Calculated properties

Q: What does HSE06 give for MgSiB4 (P6/mmm) (remark: doubtful: it includes the strain energy of another functional's geometry)?
A: The E$_{form}$ is 0.20 eV atom⁻¹.

Task: estimate the HSE06 result for Pd$_{3}$Pt$_{2}$Si$_{4}$ (P3m1, no. 156).
Answer: E$_{form}$ -0.48 eV atom⁻¹